Task: estimate the PBEsol result for a free-standing 2D crystal of SnGeSb4Te2Se6.
Answer: average nearest-neighbour interatomic distance 2.825 angstrom, thickness t measured between outermost atomic centres 10.56 angstrom, a 4.068 angstrom, lattice parameter b 7.066 angstrom, average distance between Te and its 3 nearest neighbours 2.948 angstrom and average distance between Se and its 3 nearest neighbours 2.833 angstrom

Task: estimate the PBEsol result for a (11-20) slab of ordered Cd0.5Mg0.5Te (P3m1) (4.6 Å slab).
Answer: average nearest-neighbour interatomic distance 2.732 angstrom, slab thickness between the outermost nuclei 2.791 angstrom and shortest interatomic distance d_min 2.726 angstrom

Task: estimate the PBEsol result for a slab cut parallel to the (110) plane of PtNi (~8 Å thick ({100} of the parent cubic lattice), outermost Pt replaced by Cu).
Answer: average nearest-neighbour interatomic distance 2.471 angstrom, thickness t measured between outermost atomic centres 5.389 angstrom and distance from a substituted site to the nearest host atom in the film 2.497 angstrom

Q: What does PBE give for a (11-20) slab of wurtzite CdS (12.6 Å slab)?
A: The average nearest-neighbour interatomic distance is 2.518 angstrom, the slab thickness between the outermost nuclei is 10.77 angstrom and the shortest interatomic distance d_min is 2.468 angstrom.